Calculated properties

With DD-PBE0 on HSE06 geometries, we obtain for Be on B's site next to a vacancy of B in h-BN [P63/mmc] (at the measured lattice, charge -1, spin 1/2, about C1 symmetry, nucleus: N with 3 B at 1.43 to 1.44 Å, 2.39 Å from the atom with the most spin) an isotropic ¹⁴N hyperfine coupling a of 12.5 MHz, an axial ¹⁴N hyperfine coupling b (A∥ = a + 2b) of 2.53 MHz, a quadrupole coupling eQVzz/h of ¹⁴N of -0.28 MHz and a net spin on the atom (in its Voronoi cell) of 0.039 electrons.

With HSE06, we obtain for a Ca-on-Al substitution (CaAl) in AlN (charge 0, spin 1/2, about Cs symmetry, nucleus: N with 3 Al at 1.90 to 1.94 Å and 1 Ca at 2.22 Å, with the most spin) an isotropic ¹⁴N hyperfine coupling a of 23.3 MHz, an axial ¹⁴N hyperfine coupling b (A∥ = a + 2b) of 35.6 MHz, a quadrupole coupling eQVzz/h of ¹⁴N of 5.08 MHz, a field-gradient asymmetry η of 0.02, a net spin on the atom (in its Voronoi cell) of 0.750 electrons and a net s spin on the atom (in its PAW sphere) of 0.018 electrons.

Calculations on Al on Ga's site next to F on N's site in wurtzite GaN [P63mc] (charge +1, spin 1/2, about Cs symmetry, nucleus: N with 4 Ga at 1.94 Å, 1.94 Å from the atom with the most spin) with PBEsol on HSE06 geometries (remark: this charge is never the stable one) yield an isotropic ¹⁴N hyperfine coupling a of 27.8 MHz, an axial ¹⁴N hyperfine coupling b (A∥ = a + 2b) of 3.17 MHz, a quadrupole coupling eQVzz/h of ¹⁴N of -0.17 MHz and a net spin on the atom (in its Voronoi cell) of 0.072 electrons.